[r2SCAN+rVV10 with PBEsol's Born charges and ε∞] perovskite BaTiO3 with 1 substitutional Zn_Ti and 1 V_O in 8 formula units, most stable configuration found, fully relaxed cell, monoclinic Cm, pseudocubic a ≤ b ≤ c, monodomain, constant strain, T = 0 K (remark: this method missed its lab check; seems to include a switch that may be irreversible; the cell is polar, so this may be a frozen ferroelectric's response): large-signal εr (E ∥ b, ±1 MV/cm) = 186, ΔPb at 1 MV/cm (stiffer polarity) = 5.09 μC cm⁻², charged energy density for a b-axis field of 1 MV/cm with the dielectrically stiffer polarity = 2.28 J/cm³, field-induced polarization at 1 MV/cm along b in the softer sense = 27.67 μC cm⁻², energy-storage density W at E = 1 MV/cm (E ∥ b, softer polarity) = 2.54 J/cm³
[r2SCAN+rVV10] zero-bias junction of FE Hf0.5Zr0.5O2(001) (Pca2_1) with O-terminated RuO2(100) on both sides, 8 cation planes thick, ordered alloy, rutile RuO2 strained to fit the film, abrupt single-domain model, polarization counted from cubic fluorite, with 1/2 O added for each outermost cation at its top interface, polarized toward the top interface, planes counted from the interface that the polarization points away from (remark: not checked against measurements): polar cation–anion offset (out of plane, cation plane no. 8) = 0.34 Å
[DD-r2SCAN] cubic boron nitride, point defect Ni_B, net spin moment: 2 μB for charge -1, 1 μB for charge -2: mass-weighted displacement ΔQ between charge states -1 and -2 = 0.69 amu^½ Å, maximum ionic displacement between the -1 and -2 charge states = 0.06 Å
[optB88-vdW on rev-vdW-DF2 geometries] pristine (110) surface of rutile SnO2, ordered monolayer of the thiol C12H23F3S (R-SH → RS* + H*, R = 12,12,12-trifluorododecyl, H* on a surface anion), grafting density 4.66 molecules/nm², 2 per simulation cell (remark: not checked against measurements; sensitive to the slab's thickness): ΔE_rxn per molecule (vs uncoated surface + gas, negative if favourable) = -2.57 eV
[rev-vdW-DF2 with HSE06 band edges] InAlP2 (No. 115), point defect Cu_i, chemical potentials referenced to the elemental phases (remark: a lower state may be missing; not checked against measurements): formation energy with the Fermi level at midgap = 1.19 eV, defect charge state q (EF at midgap) = 1 e
[r2SCAN+rVV10] α-cristobalite SiO2(101) surface with 4.9 single silanol groups/nm², reaction O-H* + In(NMe2)3 → O-In(NMe2)2* + HNMe2 (first ligand exchange), cell area 1.63 nm²: E_HOMO − E_vac of the slab before the reaction step = -8.31 eV, vacuum-referenced LUMO level of the slab prior to the reaction = -1.59 eV
[HSE06 (relaxed in HSE06) + transition-state theory with r2SCAN prefactors] interstitial H in amorphous In-Sn oxide (In:Sn = 5:1), mean over samples (remark: a learned potential made the glass; the activation energy is too high, to judge by measurements on In-Ga-Zn oxides): log10 D (cm²/s) at 100 °C, q = +1 = -19.2, log10 D (cm²/s) at 200 °C, q = +1 = -15.5, log10 D (cm²/s) at 300 °C, q = +1 = -13.0, log10 D (cm²/s) at 400 °C, q = +1 = -11.4
[HSE06 ΔSCF on r2SCAN+rVV10 geometries] Ge(100)-(2×1), with one OH and one H on each dimer, and every OH on the same side of the row, Cl atom (in Cl3Si; bonded to Si; one of 3 alike) of reacted SiHCl3 (split into Cl3HOSi (with OH from the slab, with no bond to the surface) and H (on Ge)), coverage 0.78 per nm² (remark: not checked against measurements; other products may be lower): EB(Cl 2p3/2) − EB(Cl 2p3/2, Cl bonded to Si in SiHCl3 gas) = -1.52 eV
[r2SCAN-D4//ωB97X-D3(BJ)] protolytic elimination of HCl from MoO(NH2)3Cl + NH3 to form MoO(NH2)4 in the gas phase (remark: the same calculation in ωB97M-V missed its lab check on transition metals' reaction enthalpies): reaction enthalpy ΔHr (298 K) = 97.4 kJ mol⁻¹
[r²SCAN] non-crystalline In-Ga oxide of metal composition In:Ga = 1:2, O atom (bonded to 1 In and 2 Ga; 3.41 Å from the defect) at interstitial H (charge -1; as a hydroxyl; nearest metals Ga at 2.4 Å, Ga at 2.6 Å, In at 2.6 Å, Ga at 2.7 Å and In at 3.0 Å) (remark: not checked against measurements; a learned potential made the glass; metals trap two of the electrons, and in HSE06 such forms are almost never as stable as charge +1; without the cell's charged background, about 0.2 eV higher per unit of positive charge; with the core hole its sign may differ): initial-state O 1s binding energy relative to the average for oxygen in the defect-free film = -0.36 eV, O 1s binding energy shift without final-state effects, relative to the same atom in the absence of the defect = 0.26 eV
[HSE] Al on Ga's site near the interface of amorphous SiO2 on β-Ga2O3(-201), at a depth of 2.5 Å inside the β-Ga2O3, measured from interface 1 (remark: one site in one model; shallow levels aren't counted; includes a wider rearrangement of the stack): stable charge state at EF = VBM of β-Ga2O3 = 2 e, stable charge state q for EF at conduction-band minimum of β-Ga2O3 = 0.00 e
[LAK on r2SCAN geometries] low-density a-InGaZnO4 (ρ = 4.75 g/cm³), O atom (neighbours Ga at 1.82 Å (which has 4 O), Zn at 1.98 Å (4 O), In at 2.15 Å (3 O); 3.28 Å from the defect) at an O vacancy holding one H (charge 0; as H on metal; the missing O was bonded to 1 Ga and 2 Zn; nearest metals Ga at 1.7 Å, Zn at 2.8 Å, Zn at 2.8 Å, In at 3.0 Å and In at 3.6 Å) (remark: a learned potential made the glass; this form is never the stable one in HSE06): s-orbital spin population in the atom's PAW sphere = 0.007 electrons, p-projected spin density integrated over the atomic PAW sphere = 0.074 electrons
[r²SCAN] alpha-aluminum oxide (No. 167), H_i–Hf_Al, charge-state-specific ground-state geometry (remark: not checked against measurements): V_rel (q = 0) = 12.7 Å3, formation energy sensitivity to equibiaxial tensile strain in the (001) plane for the defect with charge 0, ∂E_form/∂ε = -432 meV/%, strain coefficient of the formation energy for uniaxial stress along [100], tension positive, charge state q = 0 = -152 meV/%
[ωB97M-V//ωB97X-D3(BJ)] the gas-phase dissociative ionization e⁻ + BMe3(PMe3) → BMe2(PMe3)⁺ + CH3 + 2 e⁻ (remark: not checked against measurements): Eth (thermochemical, 0 K) = 8.38 eV
[harmonic transition-state theory on optB88-vdW//rev-vdW-DF2] reaction CH3CH(CH3)OH* → CH3CH(CH2)OH* + H* on Ru(0001) precovered with 1.3 DMPD per nm², 1.59 nm² cell, dmpd: 2,4-dimethylpentadienyl (remark: the same calculation in rev-vdW-DF2 missed its lab check on clean surfaces' barriers; may be too fast, as any rise to the separated fragments isn't counted): log10 of the forward rate constant in s⁻¹ at 200 °C = 4.9, log10 of the forward rate constant in s⁻¹ at 300 °C = 6.1, log10 of the forward rate constant in s⁻¹ at 400 °C = 7.0
[HISS] oxygen interstitial near the heterointerface of an amorphous La2O3 film on amorphous SiO2, 4.8 Å into amorphous SiO2 from interface 2, bonded to 1 O + 1 Si at charge 0 and to 2 Si at charge -2 (remark: one site in one model; shallow levels aren't counted; includes a wider rearrangement of the stack; the defect moves or rebonds away from this site; its depth differs with its charge): thermodynamically stable charge state with EF at the valence band maximum of amorphous La2O3 = 0.00 e, q at EF = E_CBM of amorphous La2O3 = -2 e
[B3LYP-D4/C-PCM] first transition state in the aqueous cleavage of the B-O bond of B(OH)2-OSi(OH)3 (a cluster model of borosilicate glass) by HF, 2 further explicit waters, etchant at 1 mol/L, associative path; at this point: B-F forms and H transfer: d(B–O) for the bond to the leaving group = 1.401 Å, unsigned wavenumber of the imaginary mode = 373 cm-1, incipient B–F bond length = 1.880 Å, angle between the incoming and leaving groups at the reaction center = 100 degrees
[r2SCAN+rVV10//rev-vdW-DF2] Al(Me-amd)(CH3)2 adsorbed on Al/Cu-terminated η2-CuAl(001) (axes b < c < a), Me-amd: N,N'-dimethylacetamidinate (remark: the same calculation in rev-vdW-DF2 missed its lab check): adsorption energy, with more negative values meaning stronger binding = -1.99 eV, energy of formation from Al(s), CH4(g), NH3(g) and H2(g) = 3.27 eV
[r2SCAN on r2SCAN+rVV10 geometries] TiN(111) slab capped by a complete layer of NH in place of the next N plane, C atom (in C6H18N3Ti; bonded to 2 H, N and C; one of 2 alike) of the adsorbed product of the step N-Ti(NEtMe)3* + NH3 → N-Ti(NH2)(NEtMe)2* + HNEtMe (earlier: Ti(NEtMe)4 binds at N-H and loses NEtMe as HNEtMe), θ = 1.08 nm⁻² (remark: an idealized termination; the product may have lower forms; the hole is probably overscreened in this small cell): atoms-in-molecules (AIM) charge on C with the core vacancy present and its charge counted = -0.72 e, adsorbate's uptake of Bader electrons in response to core ionisation (overstates the charge transfer) = 0.52
[RPBE] MeOH adsorbed on bare tetragonal W2N(001), of the β-Mo2N type, adsorbed without dissociation, 0.68/nm² (remark: the surface is metastable, as it has a lower form): shortest adsorbate–surface O–W distance = 2.30 Å
[r2SCAN with half a core hole] In-Ga-Zn oxide (amorphous, 3:2:1 metal atomic ratio), O atom (neighbours In at 2.06 Å (which has 6 O), In at 2.12 Å (5 O), In at 2.13 Å (6 O), In at 2.18 Å (6 O)), non-defective cell, melt-quench realization 1, spectrum broadened by 1 eV, photon energies calibrated using the experimental ZnO peak (remark: such values missed their lab check; a learned potential made the glass): X-ray absorption onset E_onset at the O K edge (0.25 Mb criterion) = 531.64 eV, spectral centroid Ec of the oxygen K-edge absorption in the range 528 to 548 eV = 539.01 eV, photon energy of the 1st of 3 absorption maxima at the oxygen K edge = 533.6 eV, energy of the 2nd of 3 peaks in the O K-edge XANES = 537.3 eV, energy position of peak 3 of 3 in the O K-edge absorption spectrum = 540.1 eV
[r²SCAN] Au at the Σ5 (001) twist grain boundary in fcc Cu, 1 solute atom per 0.64 nm² (remark: not checked against measurements): E_seg^FS (substitutional site in bulk Cu → most stable site on either fracture surface, negative = bound) = -0.64 eV
[RPBE//rev-vdW-DF2] reaction Al(EtCp)Cl* → AlCl* + (EtCp)* on Al-terminated Ni2Al3(10-11) (remark: this method puts whole depositions too far uphill): reaction energy E_rxn, non-interacting separate adsorbates = -0.89 eV
[r²SCAN] monoclinic gallium(III) oxide, point defect Sb_Ga, at the Ga site with 6 O neighbors (average distance 2.00 Å), spin moment 0 μB in the +2 charge state and 1 μB in the +1 charge state (remark: one charge is never the lowest (negative U); this method missed its lab check): (2+/+) defect level above the top of the valence band = 2.80 eV, (2+/+) defect level below the bottom of the conduction band = 0.23 eV
[transition-state theory on r2SCAN+rVV10 with RPBE's prefactor] single Ta adatom at a close-packed step on vicinal Ni(100) (remark: this method missed its lab check on barriers; the adatom is metastable, as it's lower once it enters or rearranges the surface): k_terrace per path for hopping (T = 25 °C) = 8.4e-06 s⁻¹, k_terrace per path for hopping (T = 100 °C) = 0.027 s⁻¹, k_terrace per path for hopping (T = 250 °C) = 270 s⁻¹, k_terrace per path for hopping (T = 400 °C) = 44000 s⁻¹
[BEEF-vdW on rev-vdW-DF2 geometries] bare CoSi2(111), ending in a Si-Co-Si trilayer, ordered monolayer of the amine C8H19N (R-NH2 → RNH2*, R = octyl), 4.1 molecules per nm², 2 per cell (remark: this kind of calculation missed its lab check; such changes were mostly too negative; not every molecule is bonded to the surface): Φ_coated − Φ_uncoated = -2.41 eV
[PBEsol on rescaled r2SCAN geometries] TaC (tantalum monocarbide) (No. 225), unsupported (100) film with a thickness of 0.67 nm, made, number of atomic layers N = 3 (remark: this method missed its lab check on elements' work functions): WF = 3.58 eV
[HSE06 ΔSCF on r2SCAN+rVV10 geometries] amorphous Ta2O5 surface with OH at an areal density of 4.7 nm⁻², O atom (bonded to Mo) of intact adsorbed MoO2Cl2, θ = 0.79 nm⁻² (remark: not checked against measurements; one small patch, and a learned potential made the glass; the surface is metastable, as it has a lower form): EB(O 1s) − EB(O 1s, O bonded to Mo in MoO2Cl2 gas) = -2.14 eV
[PBEsol on HSE06 geometries] cubic yttria (No. 206), Ge_Y–Ca_Y, charge +2, spin 1, on the Y site with 6 O at a mean 2.28 Å and the Y site with 6 O at a mean 2.28 Å, about C1 symmetry: total spin-up minus spin-down population of the Ca atoms = 0.00 electrons, total spin-up minus spin-down population of the Ge atoms = -0.01 electrons, total spin-up minus spin-down population of the O atoms = 2.05 electrons, total spin-up minus spin-down population of the Y atoms = -0.04 electrons
[r2SCAN on HSE06 geometries] HfO2 (Pca21), N on O's site next to N on O's site, charge +1, spin 1/2, on the O site with 3 Hf at a mean 2.10 Å and the O site with 3 Hf at a mean 2.10 Å, about C1 symmetry, nucleus: N with 1 N at 1.37 Å and 4 Hf at 2.17 to 2.90 Å, part of the defect, 1.37 Å from the atom with the most spin (remark: the electron may be partly the host's own; the sign means little, as η is near 1): ¹⁴N NQCC = -3.51 MHz
[LAK on r2SCAN geometries] non-crystalline In-Ga oxide of metal composition In:Ga = 2:1, In atom (bonded to 5 O at 2.09 to 2.22 Å), pristine, quenched model 4 (remark: such values missed their lab check, which had only other elements; a learned potential made the glass): ¹¹⁵In C_Q = 132 MHz
[r2SCAN on r2SCAN+rVV10 geometries] (0001)-oriented β-Si3N4 with surface concentrations of 6.0 × 10¹⁴ NH2/cm² and 6.0 × 10¹⁴ NH/cm², surface N atom (bonded to H and Si, and to Si of the adsorbate; donating an H bond to N; level with the adsorbate-free surface's top heavy atom) beside the adsorbed product of the step N-Si(SiCl3)Cl2* + H → N-Si(SiCl3)Cl* + HCl (earlier: Si2Cl6 binds at N-H and loses Cl as HCl; SiCl3 = trichlorosilyl), θ = 0.67 nm⁻² (remark: the product may have lower forms): ground-state Bader charge of N = -2.00 e, atoms-in-molecules (AIM) charge on N with the core vacancy present and its charge counted = -1.61 e, ground-state spin moment localized on N = 0.11 Bohr magnetons, μ_spin(N) with the core hole = 0.05 Bohr magnetons